{"formula": "product complex of the gas-phase silylation Cu(Me-amd) + SiH4 → Cu(SiH3) + HMe-amd", "case": "singlet; HMe-amd: N,N'-dimethylacetamidine, Me-amd: N,N'-dimethylacetamidinate", "xc": "r²SCAN-D4//ωB97X-D3(BJ)", "remark": "not checked against measurements", "enthalpy relative to the separated reactants at 298 K [kJ mol⁻¹]": -177.8}
{"formula": "gas-phase reaction Mo(NMe2)4 + H2O → Mo(NMe2)3(OH) + HNMe2", "xc": "r²SCAN-D4//PBE0-D3(BJ)", "remark": "not checked against measurements", "reaction enthalpy change, ΔH_rxn (298 K) [kJ mol⁻¹]": -5.4}
{"formula": "AlN(0001) with 0.75 ML NH2 and 0.25 ML NH3 on the surface Al atoms, after the reaction N-H* + MoO2Cl2 → N-MoO2Cl* + HCl", "case": "H2 adsorbed, 1.00 nm² periodic slab model", "xc": "transition-state theory on ωB97M-V//r²SCAN+rVV10", "remark": "not checked against measurements; the polar slab has an unscreened field; the precursor's own reaction is doubtful; the reference surface relaxed to a lower form", "Arrhenius desorption activation energy of the intact molecule at 250 °C [eV]": 0.02, "log10 of the molecular desorption rate constant in s⁻¹ at 150 °C": 12.3, "log10 of the molecular desorption rate constant in s⁻¹ at 250 °C": 12.4, "log10 of the molecular desorption rate constant in s⁻¹ at 350 °C": 12.4, "log10 of the molecular desorption rate constant in s⁻¹ at 450 °C": 12.4}
{"formula": "InGaZnO4 in the amorphous phase", "case": "O atom (bonded to 1 In, 1 Ga and 2 Zn at 1.83 to 2.14 Å), undefected host, quenched structure no. 5", "xc": "r²SCAN with semicore states", "remark": "such values missed their lab check; a learned potential made the glass", "¹⁷O quadrupole coupling constant (C_Q) [MHz]": -3.00}
{"formula": "clean NiSi(010) (Pnma setting, b the shortest axis)", "case": "surface Ni atom (bonded to H and 4 Si, and to Si of the adsorbate; 0.2 Å above the adsorbate-free surface's top heavy atom) beside intact adsorbed SiH3(NiPr2), adsorbed at an areal density of 0.89/nm²", "xc": "PBEsol ΔSCF on r²SCAN+rVV10 geometries", "remark": "its lab check passed, but had no case like this; the thin slab distorts; the surface is metastable, as it has a lower form; its calibration, in a metal, may not carry over", "BE(Ni 2p3/2) relative to the Fermi edge with single-line experimental calibration [eV]": 853.76}
{"formula": "orthorhombic ZrP2 (zirconium diphosphide)", "sg": "Pnma", "case": "r2SCAN cell and atomic positions, with c > a > b", "xc": "PBEsol", "Fermi velocity averaged over the Fermi surface [×10⁵ m/s]": 5.48}
{"formula": "tetragonal Al3Ti (titanium trialuminide)", "sg": "I4/mmm", "case": "(102)-oriented surface, axes: 3.8 × 3.8 × 8.6 Å", "xc": "RPBE//rev-vdW-DF2", "remark": "not checked against measurements", "workfunction [eV]": 3.89}
{"formula": "gaseous CuCp(CO)", "xc": "PBE0-D3(BJ)", "min. d(Cu-C) (central atom–ligand) [angstrom]": 1.753, "longest Cu-C bond length, centre to ligand [angstrom]": 2.171, "intrinsic atomic orbital charge on the central Cu [e]": 0.90, "q_Bader(Cu), central atom [e]": 0.58}
{"formula": "adlayer of Cp on Al-terminated θ-CuAl2(001)", "case": "periodic surface cell of 1.83 square nanometres", "xc": "rev-vdW-DF2", "work function Φ at 2.2 nm⁻² [eV]": 4.03, "average net Bader charge on each adsorbate at 2.2 nm^-2 [e]": -1.28, "work function Φ at 2.7 nm⁻² [eV]": 4.18, "average net Bader charge on each adsorbate at 2.7 nm^-2 [e]": -1.61, "work function Φ at 3.8 nm⁻² [eV]": 4.17, "average net Bader charge on each adsorbate at 3.8 nm^-2 [e]": -1.18}
{"formula": "aqueous cleavage of the Si-O bond of Si(OSi(OH)3)2(OH)-OSi(OH)3 (a cluster model of SiO2) by acid hydrolysis with H3O⁺", "case": "associative pathway, 3 additional explicit waters, etchant concentration 1 mol/L", "xc": "PBE0-D3(BJ)/SMD//B3LYP-D4", "remark": "this method missed its lab check; the change with temperature is unreliable; probably too high, as the hydronium must stay beside the bond", "log₁₀(k_TST/s⁻¹) per bond (80 °C, [etchant] = 1 M)": -3.4, "log₁₀(k_TST/s⁻¹) per bond (160 °C, [etchant] = 1 M)": -2.6}
{"formula": "CoSi2", "sg": "Fm-3m", "case": "(311) surface, fluorite-type structure, 16.0 Å slab, relaxed in the 1×1 cell, cut between atomic planes 0.40 Å apart, with Co outermost on one side and Si on the other, on the side cut with Si outermost, for the Co atom 0.99 Å below the outermost atom", "xc": "r2SCAN", "remark": "may be of another magnetic state; r2SCAN probably overstates the clean faces' magnetism", "outward displacement from the ideal bulk position [angstrom]": 0.02, "displacement parallel to the surface from the ideal bulk site [angstrom]": 0.03, "QTAIM atomic charge [e]": -1.02, "nearest Co–Si separation [angstrom]": 2.227}
{"formula": "reaction Mo((CH3)3CN)2Cl2* → Mo((CH3)3CN)2Cl* + Cl* on Mo(110)", "xc": "optB88-vdW//rev-vdW-DF2", "remark": "the same calculation in rev-vdW-DF2 missed its lab check; it probably has a faster way to split; an earlier saddle may be higher", "energy barrier for the surface reaction from the adsorbed initial state [eV]": 0.23, "apparent activation barrier, referenced to the gas-phase reactant [eV]": -5.31}
{"formula": "amorphous indium gallium oxide with an atomic In:Ga ratio of 3:1", "case": "O vacancy (charge +1; the missing O was bonded to 1 In and 2 Ga; nearest metals Ga at 1.7 Å, Ga at 2.2 Å, In at 2.2 Å, In at 3.2 Å and Ga at 3.2 Å)", "xc": "LAK on r²SCAN geometries", "remark": "not checked against measurements; a learned potential made the glass; this form is never the stable one in HSE06", "root-mean-square width of the entire electron spin resonance spectrum arising from indium, gallium and hydrogen hyperfine interactions [mT]": 74.2, "root-mean-square width of the entire electron spin resonance spectrum arising from indium, gallium and hydrogen hyperfine interactions (neglecting the nucleus that broadens it most) [mT]": 29.0, "participation ratio P of the spin distribution (~180-atom cell, whole cell = 1)": 0.043}
{"formula": "the gas-phase dissociative ionization e⁻ + TaCl4(NMe2) → TaCl3(NMe2) + Cl⁺ + 2 e⁻", "xc": "B2GP-PLYP-D3(BJ)//ωB97X-D3(BJ)", "remark": "not checked against measurements", "thermodynamic threshold energy at 0 K [eV]": 16.78}
{"formula": "β-silicon nitride", "sg": "P6_3/m", "case": "oxygen replacing nitrogen paired with phosphorus replacing silicon, charge +1, spin 1/2, on the N site with 3 Si at a mean 1.73 Å, about Cs symmetry, nucleus: Si with 4 N at 1.71 to 1.79 Å, 2.76 Å from the atom with the most spin, mean of 2 alike", "xc": "PBEsol on HSE06 geometries", "remark": "this charge is never the stable one", "Voronoi spin population of the atom [electrons]": 0.004}
{"formula": "Rh (rhodium)", "case": "chromium at a substitutional site paired with a rhodium vacancy, lowest-energy structure on the migration pathway", "xc": "PBEsol", "remark": "this method missed its lab check", "P_min, lowest principal value of the elastic dipole tensor P_ij (P > 0 for expansion) [eV]": -13.0, "median of the three elastic dipole tensor eigenvalues (positive when the crystal tends to expand) [eV]": -12.0, "maximum eigenvalue of the elastic dipole tensor P_ij (positive = expansive) [eV]": -11.8}